First-principles data

crystal & system & theory & R(Si-Ge) in the transition-state geometry, new bond [Å] & R(Br-Ge) in the transition-state geometry, new bond [Å] & d(Si–Br) at the TS (bond cleaved) [Å] & lower bound on the size of the imaginary frequency along the reaction coordinate at the TS [cm^-1] \\
\hline
otherwise H-saturated Ge(110) & reaction SiH2Br2(g) → SiH2Br* + Br* (dissociative adsorption) at two bonded surface atoms (bare Ge and bare Ge), 1.36 nm² simulation cell & r2SCAN+rVV10 & 2.74 & 2.59 & 2.43 & 66 \\